## C4N4TaZr7 (space group Pm, #6)
HISS results
DOS near EF (about ±0.4 eV): 0.223 states/eV per atom

## CoLa6Zn2 (space group P-62m, #189), Cu replacing Zn (Cu(Zn)), on 1 of 6 sublattice sites
WC results
DOS near EF (about ±0.4 eV): 1.223 states/eV per atom

## GeNiTi (space group P4/nmm, #129), neutral vacancy on the Ni sublattice (V(Ni)), supercell of 24 atoms
r²SCAN results
DOS near EF (about ±0.4 eV): 0.545 states/eV per atom

## BNi6Si2 (space group P31m, #157)
r²SCAN results
DOS near EF (about ±0.4 eV): 0.463 states/eV per atom

## Ca3Pt4Y (space group I4/mmm, #139)
r²SCAN results
DOS near EF (about ±0.4 eV): 0.291 states/eV per atom

## SnTi2 (space group P63/mmc, #194), Zn replacing Sn (Zn(Sn)), on 1 of 12 sublattice sites
HSE03 results
DOS near EF (about ±0.4 eV): 0.572 states/eV per atom

## MoIr2Al8 (space group Immm)
mTASK results
DOS near EF (about ±0.4 eV): 0.206 states/eV per atom

## AsCuGeTe (space group R3m, #160), Si replacing As (Si(As)), on 1 of 7 sublattice sites
r²SCAN results
DOS near EF (about ±0.4 eV): 0.251 states/eV per atom

## O8TiZr5 (space group Cmmm, #65)
r²SCAN results
DOS near EF (about ±0.4 eV): 0.279 states/eV per atom
mixing enthalpy with respect to I4/mmm Ti3O4 and I4/mmm Zr3O4: 8.886 meV/atom

## Sn3Ti5 (space group P63/mcm, #193), Cd replacing Sn (Cd(Sn)), on 1 of 12 sublattice sites
HISS results
DOS near EF (about ±0.4 eV): 0.443 states/eV per atom

## Ba2CuGa7 (space group P4mm), neutral Ba interstitial, 30-atom cell
EV93 results
DOS near EF (about ±0.4 eV): 0.335 states/eV per atom

## L12 Fe3Pt (space group Pm-3m), Ti substituting for Pt, 1 in 8
WC results
remark: doubtful
DOS near EF (about ±0.4 eV): 1.204 states/eV per atom
degree of spin polarisation around EF: -44.21 %
cell spin magnetic moment: 63.09 μ_B
largest atomic spin magnetic moment: 2.650 μ_B

## BaCu8P4 (space group P-1, #2)
r²SCAN results
DOS near EF (about ±0.4 eV): 0.302 states/eV per atom

## Ga2Mg3PdY3 (space group P31m, #157), neutral Y self-interstitial (Y(i)), supercell of 27 atoms
r2SCAN+SOC results
remark: doubtful: a label or description may not fit the structure that was computed
DOS near EF (about ±0.4 eV): 0.502 states/eV per atom

## AsBi2Se (space group R-3m, #166), neutral As-on-Bi antisite (As(Bi)), supercell of 28 atoms
LDA results
DOS near EF (about ±0.4 eV): 0.492 states/eV per atom

## Mo2NiRh (space group Pmmm, #47), neutral vacancy on the Ni sublattice (V(Ni)), supercell of 32 atoms
GGA-PBEsol results
DOS near EF (about ±0.4 eV): 0.780 states/eV per atom